rhombohedral BaTiO$_{3}$ [R3m, no. 160], Mn$_{Ti}$ defect by hybrid DFT (HSE06) (remark: a charge may not be stable; this method missed its lab check) => most positive stable charge state 3 e
intermediate in the aqueous cleavage of the Si-O bond of Si(OH)3-OPO(OH)2 (a cluster model of phosphosilicate glass) by HF with HCl, 3 further explicit waters, etchant at 1 mol/L, its parts already together, associative path; at this point: adduct by B3LYP-D4/C-PCM => length of the Si–O bond to the leaving group 1.812 Å, Si-F bond length (entering group) 1.699 Å, new bond–leaving group bond angle 178 deg
cristobalite-like GeSe2 [I-42d], Mn on Ge's site by DD-RSH-CAM (remark: this method missed its lab check on levels) => zero-phonon line energy E$_{ZPL}$ for capture of an electron by the defect with charge -1 1.66 eV, Franck–Condon relaxation energy on electron trapping by the -1 charge state 0.15 eV, avg. phonon energy (e⁻ capture at q = -1) 29 meV, lower bound on the Huang–Rhys factor S for electron capture in charge state -1 5.1, classical nonradiative multiphonon (NMP) barrier for electron capture in charge state -1 3.91 eV, peak photon energy emitted if electron capture by the -1 charge state is radiative 1.52 eV
pristine AlN(10$\bar{1}$0), ordered monolayer of the phosphonic acid C12H27O3P (R-PO(OH)2 → RPO3H* + H*, R = dodecyl, H* on a surface anion) by rev-vdW-DF2 (remark: this kind of calculation missed its lab check; at one density or more, protons moved, so the layer isn't quite the equation's product; at one density or more, the molecules pull a cation off the surface, and may etch it) => most favourable monolayer density in terms of energy per molecule (of 2.59, 3.24 and 4.32) 3.24 molecules/nm²
SiO2 on Si3N4, N atom (bonded to 3 Si at 1.73 to 1.79 Å; 2.5 Å from the defect's centre; 3.2 Å into the amorphous Si3N4 from the interface) at interstitial O (charge -2; 2.6 Å into the amorphous Si3N4 from the interface) in a stack by r2SCAN ΔSCF on HSE06 geometries (remark: atoms' shifts narrowly missed their lab check; one small model of the interface) => N 1s binding energy shift relative to the average inside the defect-free amorphous Si$_{3}$N$_{4}$ -1.66 eV
amorphous In-Ga-Zn oxide (In:Ga:Zn = 3:2:1), O atom (neighbours Ga at 1.92 Å (which has 3 O), In at 2.13 Å (6 O), In at 2.16 Å (5 O); 3.0 Å from the defect) at an O vacancy (charge 0; the missing O was bonded to 3 In and 1 Ga; nearest metals Ga at 1.4 Å, In at 1.8 Å, In at 2.3 Å, In at 2.9 Å and Ga at 3.7 Å), 1 eV broadening, energy scale calibrated to ZnO's measured peak by LAK with a full core hole on r2SCAN geometries (remark: such values missed their lab check; a learned potential made the glass; the structure isn't a minimum in HSE06) => O K-edge absorption threshold (taken at a cross-section of 0.25 Mb) 531.52 eV, normalized first moment of the O K-edge XAS spectrum over 528–548 eV 538.41 eV, oxygen K-edge absorption peak energy (1st of 3 peaks) 533.3 eV, O K-edge NEXAFS peak energy (2nd peak out of 3) 536.2 eV, energy position of peak 3 of 3 in the O K-edge absorption spectrum 538.5 eV
4H-SiC, C$_{i}$-Si$_{C}$ associate, 4H polytype, charge +1, spin 1/2, on the quasi-cubic site of C, about Cs symmetry, nucleus: Si with 1 C at 1.90 Å and 4 Si at 2.18 to 2.33 Å, part of the defect, 1.9 Å from the atom with the most spin by DD-PBE0 on HSE06 geometries (remark: this charge is never the stable one; the isotropic part lacks core polarization) => isotropic hyperfine interaction with the ²⁹Si nucleus 21.6 MHz, anisotropic part b of the silicon-29 hyperfine interaction (where A∥ = a + 2b) -3.07 MHz
amorphous phase of In-Ga-Zn-O with 2:1:3 cation stoichiometry, In atom (bonded to 6 O; 3.90 Å from the defect) at an O vacancy holding one H (charge -1; as H on metal; the missing O was bonded to 1 Ga and 3 Zn; nearest metals Ga at 1.8 Å, Zn at 1.9 Å, Zn at 2.5 Å, Zn at 2.9 Å and Zn at 3.3 Å) by DFT (r2SCAN) (remark: such values missed their lab check, which had only other elements; a learned potential made the glass; it may ionize in a larger cell; metals trap two of the electrons, and in HSE06 such forms are almost never as stable as charge +1) => C_Q(¹¹⁵In) -349 MHz, EFG asymmetry parameter η 0.69
amorphous In-Ga-Zn oxide (In:Ga:Zn = 2:3:1), In atom (with a share of the trapped electrons; neighbours O at 2.06, 2.14 and 2.15 Å; nearest metal In at 2.84 Å; 1.44 Å from the defect) at an O vacancy (charge 0; the missing O was bonded to 3 In; nearest metals In at 1.4 Å, In at 2.1 Å, In at 2.2 Å, Ga at 3.1 Å and Zn at 3.3 Å) by DFT (r2SCAN) (remark: a learned potential made the glass) => excess s-electron population in the atomic sphere over that of the same atom in the absence of the defect 0.13
HfZrO$_{4}$ [Pc, no. 7], v$_{O}$-La$_{Hf}$ associate, polar orthorhombic phase, Hf and Zr in alternate (001) planes, charge +2, spin 1/2, on the O site with 2 Hf and 1 Zr at a mean 2.11 Å, about C1 symmetry, nucleus: Zr with 7 O at 2.03 to 2.28 Å, 2.28 Å from the atom with the most spin by hybrid DFT (HSE06) (remark: the defect's images may have set the spin's place) => e²qQ/h (⁹¹Zr) -35.4 MHz, EFG asymmetry parameter η 0.25, Voronoi atomic spin population ρ -0.005 electrons, s-projected spin magnetization within the atom's PAW sphere -0.001 electrons, d-projected spin magnetization within the atom's PAW sphere -0.005 electrons
CH$_{2}$ on Al/Rh-terminated RhAl(110) with 5.9 preadsorbed Al(CH$_{3}$) per nm², slab area 1.01 × 10⁻¹⁴ cm² per cell by RPBE//rev-vdW-DF2 (remark: the same calculation in rev-vdW-DF2 missed its lab check on clean surfaces) => ΔE$_{form}$ (ref. CH$_{4}$(g) and H$_{2}$(g)) 2.57 eV, change in E$_{ads}$ with respect to the pristine surface (positive = less strongly bound) 0.85 eV
adlayer of atomic Ni on Ni/Si-terminated NiSi(010) (axes b < a < c), slab area 1.16 × 10⁻¹⁴ cm² per cell by optB88-vdW//rev-vdW-DF2 (remark: not checked against measurements; the surface itself rearranges; at best metastable in rev-vdW-DF2; lies above a mixture of thinner and denser layers in rev-vdW-DF2; may be far too high, as forms that rebuild the surface were set aside) => E$_{f}$ per adsorbate at 20.8 nm⁻² (average, referenced to bulk Ni) 0.04 eV